BrCaSbZn (P-3m1, No. 164) was studied in HSE06, where its theoretical energy band gap equals 1.05 eV. Within DD-r²SCANH with spin-orbit coupling, tolovkite (IrSSb) is found to have a theoretical energy band gap of 1.94 eV. Within HSE06, O2SnZn (P21/c, No. 14) is found to have a net magnetization of 0.00 μ_B/atom. Within r²SCAN+rVV10, a NaPS2Sc2(01-18) slab (R-3m, No. 166) is found to have a specific surface energy of 0.76 J/m². TlCu3S2 (P-3m1) was studied in r2SCAN, where its crystallographic density Dx equals 5.49 g/cc, its energy relative to competing phases equals 18 meV atom⁻¹ and its crystal binding energy relative to isolated atoms equals 3.56 eV atom⁻¹. a BiOPt(101) slab (P4/nmm, No. 129) was studied in r2SCAN, where its work function equals 4.41 eV. The (401) surface of PdSiS3 (C2/m) was studied in r²SCAN+rVV10, where its specific surface energy equals 0.18 J/m². a Co3Fe3Rh2(110) slab (P4/mmm, No. 123) was studied in r2SCAN, where its work function equals 4.79 eV. Within r²SCAN+U, Cu3Hf2Nb2O12 (Pn-3) is found to have a net magnetization of 0.00 μ_B/atom. Nd3O14PbSn3Ta (P3121, No. 152) was studied in HSE06 (remark: 4f levels left out), where its theoretical energy band gap equals 3.70 eV. Within DD-RSH-CAM with spin-orbit coupling, BiO3Sb (P41, No. 76) is found to have a theoretical energy band gap of 3.44 eV. SiSnTe4Tl2 (P21/c, No. 14) was studied in r²SCAN+rVV10, where its formation energy from the elements equals -0.26 eV atom⁻¹. AlAs4B2Ga (I-4, No. 82) was studied in r2SCAN, where its crystallographic density Dx equals 4.87 g/cc, its energy relative to competing phases equals 134 meV atom⁻¹ and its crystal binding energy relative to isolated atoms equals 3.98 eV atom⁻¹. a Ge3Se2(0001) slab (P-3m1, No. 164) was studied in r2SCAN, where its specific surface energy equals 0.09 J/m². rocksalt MgS (Fm-3m, No. 225) was studied in HSE06, where its theoretical energy band gap equals 3.81 eV. Within r2SCAN, MoTcV2 (Fm-3m, No. 225) is found to have a net magnetization of 0.00 μ_B/atom. Within PBEsol, the (11-20) surface of YGaAl (P63/mmc) is found to have a work function of 4.22 eV. pilsenite (Bi4Te3) was studied in HSE06, intrinsic part, bands filled at 300 K, where its HSE06 SHC equals 987 ħ/e S/cm and its HSE06 intrinsic SHC for a spin current polarized along its flow direction equals 125 ħ/e S/cm. Within r²SCAN+rVV10, MgSi4C4 (P-3m1) is found to have a theoretical minimum direct energy gap of 2.46 eV. Al4GeSe3S (P1) was studied in r²SCAN+rVV10, where its atomic volume equals 23.6 Å^3/atom. Within rev-vdW-DF2, Nb11Ta7Te24 (P2/m, No. 10) is found to have a crystallographic density Dx of 8.87 g/cc, an energy relative to competing phases of 66 meV atom⁻¹ and an electronic density of states at the Fermi level N(EF) of 0.55 per eV per atom. Within HSE06, Cd5Cs4Cu2S8 (Pnc2, No. 30) is found to have a theoretical energy band gap of 2.92 eV. ClInNZr (P-3m1, No. 164) was studied in r2SCAN, where its atomic volume equals 22.7 Å^3/atom. Within Boltzmann equation in r²SCAN, PbHf(BO3)2 (R-3) (temperature: 300) is found to have a κl,avg (300 K, phonon BTE, r2SCAN) of 2.53 W/(m·K), a worst-direction phonon thermal conductivity kph at 300 K (Boltzmann transport, r2SCAN) of 1.89 W/(m·K), an anisotropy factor κ_lat(max)/κ_lat(min) at T = 300 K from the BTE with the r2SCAN meta-GGA of 1.50, a mean phonon Γ/ω (r2SCAN, 300 K) of 3.1 % and a proportion of κL due to wave-like phonon tunnelling at 300 K (Boltzmann equation, r2SCAN) of 11.69 %. Bi2O2Sr5 (P4/mmm, No. 123) was studied in r²SCAN+rVV10, where its κph,a (300 K, r2SCAN BTE) equals 2.61 W/(m·K), its component of the lattice thermal conductivity tensor along b at 300 K (DFT-r2SCAN, BTE) equals 2.61 W/(m·K), its r2SCAN BTE lattice thermal conductivity along c at 300 K equals 2.18 W/(m·K), its Λ50 at 300 K (phonon BTE, r2SCAN) equals 10.8 nm, its isotope-pure κph at T = 300 K, averaged over directions (BTE, r2SCAN) equals 2.47 W/(m·K) and its τ_4ph⁻¹/τ_tot⁻¹ for heat-carrying modes (r2SCAN-BTE, T = 300 K) equals 8.5 %. Within PBEsol, Nb4O8Sr3Te (C2/m, No. 12) is found to have a formation energy from the elements of -2.60 eV atom⁻¹. Ca2P5Th4 (P-3m1, No. 164) was studied in r2SCAN, where its minimum plasma frequency over all directions equals 1.33 eV, its ωp (maximum over directions) equals 3.58 eV, its plasma frequency ωp along a equals 3.58 eV, its ωp (E ∥ b) equals 3.58 eV, its ωp,c equals 1.33 eV and its vF (rms) equals 4.31 10⁵ m/s. BaCa2Sn3Te3O18 (P312) (temperature: 300) was studied in Boltzmann equation in PET-MAD, on a structure that the potential relaxed and DFT didn't, where its proportion of lattice thermal conductivity due to interband phonon tunnelling at 300 K (Boltzmann transport, machine-learned interatomic potential) equals 3.82 %, its fractional four-phonon scattering rate Γ4/Γ_tot of heat-carrying phonons at 300 K from the Boltzmann transport equation (BTE) using an ML interatomic potential equals 3.7 %, its phonon mean free path at 50% cumulative lattice thermal conductivity at 300 K (BTE, machine-learning potential) equals 36.3 nm, its lattice thermal conductivity κa at 300 K (Boltzmann transport, ML potential) equals 8.19 W/(m·K), its lattice thermal conductivity along the b axis at 300 K from the Boltzmann transport equation with a machine-learning potential equals 8.19 W/(m·K) and its lattice thermal conductivity along [001] at 300 K obtained by solving the BTE with MLIP force constants equals 2.30 W/(m·K). V2H (C2/m) was studied in r2SCAN, where its net magnetization equals 0.00 μ_B/atom. GeHgSe (P21/m, No. 11) was studied in r²SCAN+rVV10, where its formation energy from the elements equals -0.10 eV atom⁻¹. Within r²SCAN+rVV10, an AsCs2RbTe3(31-1) slab (C2/c, No. 15) is found to have a specific surface energy of 0.25 J/m². Within PBEsol, Ga2HfMg (P4/mmm, No. 123) is found to have a G of 61 GPa and an E of 151 GPa.